Calculated properties

1. Cu2 Ga1 In1 O4 (P2/m): HLE17 me* 0.42 m_e
2. Al2 As1 Sb1 (P-4m2): r²SCAN me* 0.18 m_e
3. Be1 Mg3 Se1 Te3 (Cm): PBEsol me* 0.22 m_e
4. Cd1 Ga4 P4 Se1 (R3m): HSE06 me* 0.14 m_e
5. Mg2GeSiN4 (I-4): optB88-vdW me* 0.29 m_e
6. Al4 Cd1 S1 Sb4 (R3m): PBEsol me* 0.12 m_e
7. C1 Cl1 O2 Si1 (C2/m): r²SCAN (remark: doubtful) me* 7.57 m_e
8. Cd1 Mg1 S4 Zn2 (R3m): mBJ me* 0.30 m_e